DFT results

According to r²SCAN, L12 MgAg3 [Pm-3m] has a ratio of absorption cross-section to particle volume for a small sphere suspended in water at wavelengths of 400 to 700 nm of 30 μm²/μm³ and a ratio of absorption cross-section to particle volume for a small sphere suspended in water at wavelengths of 700 to 1350 nm of 0.49 μm²/μm³.
According to r²SCAN, GdRu2Si2 [I4/mmm] has a worst-axis ρ<sub>0λ</sub> of 16.5 ×10⁻¹⁶ Ω m² and a spin polarization P of the electric current of 20 %.
At the r2SCAN+rVV10 level, cesium silver tin chloride (Cs<sub>3</sub>AgSn<sub>2</sub>Cl<sub>9</sub>) [P-3m1] shows an average Cs Bader charge of 0.89 e, an average Ag Bader charge of 0.67 e, an average Sn Bader charge of 1.48 e and an average Cl Bader charge of -0.70 e.
At the r²SCAN level, sodium indium osmium oxide (Na<sub>3</sub>In<sub>3</sub>OsO<sub>8</sub>) [R-3m] shows an absolute value of the spin moment μ<sub>S</sub> at the Os site (SOC included) of 0.95 μB and a spin contribution to the total magnetic moment with SOC of 1.86 μB per formula unit.
According to r²SCAN, intermetallic YPt<sub>5</sub>Al<sub>2</sub> [I4/mmm] has an electric field gradient (EFG) V<sub>zz</sub> at yttrium nuclei of 0.07 ×10²¹ V/m², a η<sub>Q</sub>(Y) of 0.00, an electric field gradient (EFG) V<sub>zz</sub> at aluminum nuclei of -0.47 ×10²¹ V/m², a η<sub>Q</sub>(Al) of 0.00, a modulus of the aluminum nuclear quadrupole coupling e²Qq/h of 1.68 MHz and a highest nuclear quadrupole resonance frequency of aluminum of 0.504 MHz.
At the r²SCAN level, MnCu14Al [Amm2] shows a formation energy per atom of -0.03 eV/atom.
According to r²SCAN, intermetallic CeIrIn<sub>5</sub> [P4/mmm] has an average Bader volume of Ce of 21.9 Å³, an average Bader volume of Ir of 25.0 Å³ and an average Bader volume of In of 23.7 Å³.
At the r2SCAN shifted to the HSE06 gap level, CdZnSi<sub>2</sub>P<sub>4</sub> [I-4] shows a long-wavelength refractive index of 3.03, a high-frequency relative permittivity of 9.17, a RI at 589 nm of 3.35, a long-wavelength Δn of 0.007, a refractive-index anisotropy at 589 nm of 0.013 and a photon energy at which the direct absorption coefficient reaches 1 μm⁻¹ of 2.71 eV.
At the r2SCAN+U level, FeVAsO<sub>6</sub> [P4<sub>2</sub>nm] shows an energy offset ΔE to the next same-spin valence band of 0.00 eV.
According to r²SCAN, CaFeTi2N4 [Cmcm] has a total magnetic moment per atom of 0.00 μ_B/atom.
According to r2SCAN+rVV10, Nb2PtTe6 [C2/m] has an average Pt Bader charge of -0.46 e, an average Nb Bader charge of 1.26 e and an average Te Bader charge of -0.34 e.
According to r²SCAN, Y3BS2 [Fddd] has a number of 4d electrons per yttrium atom in filled states of 1.9, a number of 2p electrons per boron atom in filled states of 2.7, an E<sub>F</sub>-referenced center of mass of the occupied B 2p partial DOS of -0.63 eV, a number of 3p electrons per sulfur atom in filled states of 4.7 and an E<sub>F</sub>-referenced center of mass of the occupied S 3p partial DOS of -4.22 eV.
At the r²SCAN level, Cu3S2 [P-421m] shows a modulus of rigidity of 30.9 GPa, an E-modulus of 84.2 GPa, a ν of 0.36, a theoretical density of 5.53 g/cc, a bulk modulus (K) of 101 GPa and an A^U of 0.17.
According to r2SCAN+rVV10, rubidium actinium plutonium sulfide (Rb<sub>3</sub>Ac<sub>2</sub>PuS<sub>6</sub>) [C2/m] has a number of 4p electrons per rubidium atom in filled states of 6.0, a VBM-referenced center of mass of the occupied Rb 4p partial DOS of -11.23 eV, a number of 6d electrons per actinium atom in filled states of 1.7, a number of 5f electrons per actinium atom in filled states of 0.5, a VBM-referenced center of mass of the occupied Ac 5f partial DOS of -2.96 eV and a number of 6d electrons per plutonium atom in filled states of 2.0.
At the r²SCAN level, Li<sub>2</sub>Si<sub>3</sub>O<sub>7</sub> [Pbcm] shows a bulk modulus of 75 GPa.
At the r²SCAN level, intermetallic Zr<sub>2</sub>Fe<sub>2</sub>Al [Immm] shows an elastic stiffness C11 of 186 GPa, an elastic stiffness C12 of 87.3 GPa, an elastic stiffness C13 of 96.9 GPa, an elastic stiffness C22 of 223 GPa, an elastic stiffness C23 of 58.6 GPa and an elastic stiffness C33 of 169 GPa.
According to r2SCAN+U, thallium titanium fluoride (Tl<sub>3</sub>TiF<sub>6</sub>) [Immm] has a μ<sub>0M</sub> of 0.059 T.
According to r²SCAN, intermetallic Pd<sub>3</sub>Ag<sub>2</sub>Au [P2<sub>1</sub>/m] has a N_4d(E<sub>F</sub>) of Pd in states/(eV·Pd atom) of 0.69, a N_4d(E<sub>F</sub>) of Ag in states/(eV·Ag atom) of 0.074 and a N_5d(E<sub>F</sub>) of Au in states/(eV·Au atom) of 0.14.
According to r²SCAN, intermetallic Ca<sub>8</sub>Rh<sub>2</sub>Au [Cm] has a formation energy per atom of -0.34 eV/atom.
According to r²SCAN, L12 PdAu<sub>3</sub> [Pm-3m] has a ratio of absorption cross-section to particle volume for a small sphere suspended in water at wavelengths of 400 to 700 nm of 19 μm²/μm³ and a ratio of absorption cross-section to particle volume for a small sphere suspended in water at wavelengths of 700 to 1350 nm of 5.8 μm²/μm³.
According to r2SCAN+rVV10, CsHoCdTe3 [Cmcm] (remark: 4f levels left out) has an E_above_hull of 0.0 meV atom⁻¹, a theoretical density of 6.00 g/cc and an E<sub>form</sub> (SOC) of -1.283 eV/atom. As measured, CsHoCdTe3 (Cmcm) has a density of 5.977 g/cm³ (orthorhombic, X-ray density).
According to r²SCAN, intermetallic ScGaAl<sub>2</sub> [P4/mmm] has a N_3d(E<sub>F</sub>) of Sc in states/(eV·Sc atom) of 0.52, a N_4s(E<sub>F</sub>) of Ga in states/(eV·Ga atom) of 0.037, a N_4p(E<sub>F</sub>) of Ga in states/(eV·Ga atom) of 0.17 and a N_3p(E<sub>F</sub>) of Al in states/(eV·Al atom) of 0.17.
According to r²SCAN, intermetallic ScZrAu<sub>2</sub>Ga<sub>2</sub> [P-6m2] has an unscreened Drude plasma energy of 3.13 eV, a lowest of the three principal unscreened plasma energies of 2.92 eV, a lowest plasmon excitation energy of 13.24 eV, a solar absorptivity of the opaque material of 48 %, a luminous transmittance of a 10 nm thick film of 22 % and a width of the hyperbolic frequency range of 0.00 eV.
At the HSE level, lithium protactinium plutonium selenide (Li<sub>2</sub>PaPuSe<sub>4</sub>) [P2/m] shows a calculated energy gap for one spin direction of 2.68 eV.